formula; symmetry; system; method; remark; result
cubic boron arsenide; -; vacancy–C defect pair (VB–CAs), in its lowest form at each charge; HSE; not checked against measurements; "change in formation energy at a hydrostatic volume change of -1.5% (charge -2, Fermi level at the valence band top) -181 meV; change in formation energy at a hydrostatic volume change of +1.5% (charge -2, Fermi level at the valence band top) 164 meV; change in formation energy at -2% biaxial strain in the (001) plane in the most favourable orientation (charge -2, Fermi level at the valence band top) -759 meV; change in formation energy at +2% biaxial strain in the (001) plane in the most favourable orientation (charge -2, Fermi level at the valence band top) -181 meV; change in formation energy at -1% strain under uniaxial stress along [110] in the most favourable orientation (charge -2, Fermi level at the valence band top) -341 meV; change in formation energy at +1% strain under uniaxial stress along [110] in the most favourable orientation (charge -2, Fermi level at the valence band top) -74 meV"
C; Fd-3m; Zr on C's site, in its lowest form at each charge; HSE; -; "change in formation energy at a hydrostatic volume change of -1.5% (charge +1, Fermi level at the valence band top) 694 meV; change in formation energy at a hydrostatic volume change of +1.5% (charge +1, Fermi level at the valence band top) -678 meV; change in formation energy at -2% biaxial strain in the (001) plane in the most favourable orientation (charge +1, Fermi level at the valence band top) 1686 meV; change in formation energy at +2% biaxial strain in the (001) plane in the most favourable orientation (charge +1, Fermi level at the valence band top) -1402 meV; change in formation energy at -1% strain under uniaxial stress along [110] in the most favourable orientation (charge +1, Fermi level at the valence band top) 287 meV; change in formation energy at +1% strain under uniaxial stress along [110] in the most favourable orientation (charge +1, Fermi level at the valence band top) -507 meV"
β-silicon nitride; -; vacancy–Ti defect pair (VN–TiSi), in its lowest form at each charge; HSE; not checked against measurements; "change in formation energy at a hydrostatic volume change of -1.5% (charge +1, Fermi level at the valence band top) 2 meV; change in formation energy at a hydrostatic volume change of +1.5% (charge +1, Fermi level at the valence band top) -23 meV; change in formation energy at -2% biaxial strain in the (001) plane (charge +1, Fermi level at the valence band top) -124 meV; change in formation energy at +2% biaxial strain in the (001) plane (charge +1, Fermi level at the valence band top) -82 meV; change in formation energy at -1% strain under uniaxial stress along [100] in the most favourable orientation (charge +1, Fermi level at the valence band top) -68 meV; change in formation energy at +1% strain under uniaxial stress along [100] in the most favourable orientation (charge +1, Fermi level at the valence band top) -66 meV"
β-Ga2O3; C2/m; C on O's site next to Ca on Ga's site, in its lowest form at each charge; HSE; "the pair may not be bound; the supercell may bias an open shell's anisotropy; not checked against measurements"; "change in formation energy at a hydrostatic volume change of -1.5% (charge -2, Fermi level at the valence band top) 384 meV; change in formation energy at a hydrostatic volume change of +1.5% (charge -2, Fermi level at the valence band top) -382 meV; change in formation energy at -2% biaxial strain in the (001) plane (charge -2, Fermi level at the valence band top) 763 meV; change in formation energy at +2% biaxial strain in the (001) plane (charge -2, Fermi level at the valence band top) -995 meV; change in formation energy at -1% strain under uniaxial stress along [100] (charge -2, Fermi level at the valence band top) 107 meV; change in formation energy at +1% strain under uniaxial stress along [100] (charge -2, Fermi level at the valence band top) -110 meV"